DFT results

dissociation of adsorbed HCOOH into adsorbed HCOO and H on Ru(10-15) with 1.8 preadsorbed ethylbenzene molecules per nm², 1.69 nm² cell, PhEt: ethylbenzene
functional: r²SCAN+rVV10//rev-vdW-DF2
remark: the same calculation in rev-vdW-DF2 missed its lab check on clean surfaces' barriers; the clean surface's cell may differ in width
ΔEa,app (covered − clean), with gas-phase reference states: 0.10 eV

the reaction Si3H8* + Cl* → SiH3SiH2SiH2* + HCl* on Si-terminated NiSi2(111) precovered with 8.7 Cl per nm², 1.15 nm² cell
functional: optB88-vdW//rev-vdW-DF2
remark: the same calculation in rev-vdW-DF2 missed its lab check on clean surfaces' barriers; the barrier may be too high, as the path starts above the reactants' lowest state; the surface itself rearranges; the layer rearranges into a higher form than its reference, and a lower one may exist; only an estimate, as no saddle converged
ΔEa,app (covered − clean), with gas-phase reference states: 2.44 eV

elementary step CH3CH2OH* → CH3CHOH* + H* on N(CH3)2-covered Mo(110) with 4.5 preadsorbed N(CH3)2 per nm², periodic surface cell of 1.12 square nanometres
functional: RPBE//rev-vdW-DF2
remark: the layer rearranges into a higher form than its reference, and a lower one may exist; it binds differently on the clean surface
ΔEa,app (covered − clean), with gas-phase reference states: 1.14 eV

reaction Ir(EtCp)(chd)* → Ir(cyclo[CH2CHCHCHCHCH])(EtCp)* + H* on Ir(111) precovered with 5.6 NH per nm², 1.61 nm² cell, chd: 1,3-cyclohexadiene
functional: optB88-vdW//rev-vdW-DF2
remark: the same calculation in rev-vdW-DF2 missed its lab check on clean surfaces' barriers; counts from the reactant's rearranged layer; the search may have missed a lower arrangement of the layer; it binds differently on the clean surface
ΔEa,app (covered − clean), with gas-phase reference states: 1.00 eV

reaction Ni(CH2CHCH2)(Cp)* → Ni(Cp)* + CH2CHCH2* on Ni-terminated δ-Ni2Si(100) (axes b < a < c) precovered with 5.7 CH3 per nm², periodic surface cell of 1.05 square nanometres
functional: r²SCAN+rVV10//rev-vdW-DF2
remark: the same calculation in rev-vdW-DF2 missed its lab check on clean surfaces' barriers; the layer rearranges into a higher form than its reference, and a lower one may exist; it binds differently on the clean surface; the clean surface's value is doubtful
ΔEa,app (covered − clean), with gas-phase reference states: 4.04 eV

CH3CH(CH3)OH* → CH3CH(CH2)OH* + H* on Rh(111) with 2.5 Me-amd per nm², 1.57 nm² cell, Me-amd: N,N'-dimethylacetamidinate
functional: rev-vdW-DF2
remark: this method missed its lab check on clean surfaces' barriers; it binds differently on the clean surface; the clean surface's cell may differ in width
ΔEa,app (covered − clean), with gas-phase reference states: 0.11 eV

reaction Co(tmeda)Cl2* → Co(CH3N(CH3)CH2CHN(CH3)CH3)Cl2* + H* on Si-terminated CoSi2(111) precovered with 16.1 Si per nm², 1.49 nm² cell, tmeda: tetramethylethylenediamine
functional: rev-vdW-DF2
remark: this method missed its lab check on clean surfaces' barriers; the clean surface was searched harder than the layer; only an estimate, as no saddle converged; a reactant or product has no intact minimum; the clean surface's value is doubtful; it binds differently on the clean surface
ΔEa,app (covered − clean), with gas-phase reference states: 0.64 eV

the reaction Si2Cl6* → 2 SiCl3* on Si-terminated tetragonal MoSi2(112) precovered with 6.5 Cl per nm², 1.24 nm² cell
functional: r²SCAN+rVV10//rev-vdW-DF2
remark: the same calculation in rev-vdW-DF2 missed its lab check on clean surfaces' barriers; the surface itself rearranges; the layer rearranges into a higher form than its reference, and a lower one may exist; may include a further rebuilding of the surface; a lower path, on which other bonds change too, may exist; the clean surface's value is doubtful
ΔEa,app (covered − clean), with gas-phase reference states: 3.20 eV